First-principles data

crystal, space group, functional, max. long-lived d moment (PM state) [Bohr magnetons], highest instantaneous on-site magnetic moment of the d electrons [Bohr magnetons]
CuB2SiO6, R-3, PBEsol+DMFT, 0.932, 0.967